sodium gold cobalt oxide Na2AuCoO4 in Amm2, (010) surface plane, 9.0 Å thick film by r2SCAN+rVV10 (remark: not the ground state) => E_surf 0.43 J m-2
rocksalt PbPo, (110) surface plane, 7.0 Å thick film by PBEsol => E_surf 0.47 J m-2
MgF2 in Pbcn, (010) surface, 8.3 Å film by r2SCAN => E_surf 0.90 J m-2
Mg3Y3IrPt2 in P-62m, (10-10) surface, 6.3 Å film by MACE-MPA-0 (machine-learned potential) => E_surf 1.07 J m-2
AlBN2 in R3m, (11-20) surface plane, 4.3 Å thick film by HSE06 => E_surf 1.74 J m-2
yttrium aluminum telluride Y6AlTe2 in P-62m, (10-10) surface plane, 14.2 Å thick film by LDA (remark: doubtful: it includes the strain energy of another functional's geometry) => E_surf 0.84 J m-2
Ti2AgAl3 in P3m1, (11-20) surface, 5.8 Å film by r2SCAN => E_surf 1.37 J m-2
barium iridium nickel arsenide BaIrNiAs2 in I-4m2, (100) surface plane, 4.0 Å thick film by MACE-MPA-0 (machine-learned potential) => E_surf 0.61 J m-2
PtZn3 intermetallic in I4/mmm, (100) surface plane, 5.7 Å thick film by AM05 (remark: doubtful: it includes the strain energy of another functional's geometry) => E_surf 1.88 J m-2
hafnium zirconium oxide Hf2ZrO in Pnna, (110) surface plane, 9.4 Å thick film by SevenNet-l3i5 (machine-learned potential) => E_surf 1.02 J m-2
strontium palladium silver arsenide SrPdAgAs2 in P4/nmm, (100) surface plane, 8.8 Å thick film by HSE06 (remark: doubtful: it includes the strain energy of another functional's geometry) => E_surf 0.80 J m-2
SrSbO2Cl in P21/m, (010) surface plane, 8.3 Å thick film by SCAN+rVV10 (remark: doubtful: it includes the strain energy of another functional's geometry) => E_surf 0.55 J m-2
Al3Ga3Sb2PAs3 in Cm, (010) surface plane, 18.4 Å thick film by r2SCAN => E_surf 0.67 J m-2
gold indium tin antimonide AuIn2Sn2Sb in R-3m, (10-10) surface plane, 9.2 Å thick film by WC (remark: doubtful: it includes the strain energy of another functional's geometry) => E_surf 0.52 J m-2
SrMg2InSn intermetallic in I4mm, (100) surface plane, 4.7 Å thick film by HSE06 (remark: doubtful: it includes the strain energy of another functional's geometry) => E_surf 0.76 J m-2
yttrium oxide YO2 in C2/m, (010) surface plane, 9.3 Å thick film by vdW-DF2 (remark: doubtful: it includes the strain energy of another functional's geometry) => E_surf 1.47 J m-2
tantalum nitride Ta4N5 in I4/m, (100) surface plane, 3.4 Å thick film by r2SCAN => E_surf 2.12 J m-2
Mg4Sc3Ag in P4/mmm, (110) surface, 9.8 Å film by HISS (remark: doubtful: it includes the strain energy of another functional's geometry) => E_surf 1.09 J m-2
Fe2Pt2Ni5 intermetallic in C2/m, (100) surface plane, 12.0 Å thick film by r2SCAN+rVV10 (remark: doubtful: it includes the strain energy of another functional's geometry) => E_surf 2.12 J m-2
Mg4AuZn3 intermetallic in R-3m, (10-10) surface plane, 4.0 Å thick film by r2SCAN => E_surf 0.97 J m-2
B1 CeSb, (001) surface plane, 12.5 Å thick film by PBEsol => E_surf 0.68 J m-2
yttrium manganese iron silicide YMnFeSi2 in I-4m2, (100) surface plane, 3.8 Å thick film by LDA (remark: doubtful: it includes the strain energy of another functional's geometry) => E_surf 2.48 J m-2
TaCuZn2 intermetallic in P4mm, (110) surface plane, 7.9 Å thick film by mBEEF (remark: doubtful: it includes the strain energy of another functional's geometry) => E_surf 1.76 J m-2
CdHg3S2Te2 in R3m, (11-20) surface, 10.9 Å film by PBEsol => E_surf 0.15 J m-2
In4AlP2Sb3 in Imm2, (010) surface, 4.4 Å film by HSE06 => E_surf 0.42 J m-2
RhNiCu2 intermetallic in R-3m, (11-20) surface plane, 6.4 Å thick film by PBEsol => E_surf 2.28 J m-2
Fe3CoNi intermetallic in P4mm, (110) surface plane, 6.9 Å thick film by vdW-DF-C09 (remark: doubtful: it includes the strain energy of another functional's geometry) => E_surf 3.17 J m-2
lanthanum bismuth oxide LaBiO4 in C2/c, (001) surface plane, 6.2 Å thick film by LDA (remark: doubtful: it includes the strain energy of another functional's geometry) => E_surf 1.13 J m-2
Pd2In intermetallic in Pnma, (100) surface plane, 5.6 Å thick film by r2SCAN => E_surf 1.29 J m-2
Ta4WRu intermetallic in P4/mmm, (110) surface plane, 6.8 Å thick film by r2SCAN => E_surf 3.02 J m-2
Sc2NiGa in P4/mmm, (110) surface, 6.8 Å film by HSE06 (remark: doubtful: it includes the strain energy of another functional's geometry) => E_surf 1.36 J m-2
Sc2Zr2Ag in I4/mmm, (110) surface, 6.7 Å film by PBEsol => E_surf 1.38 J m-2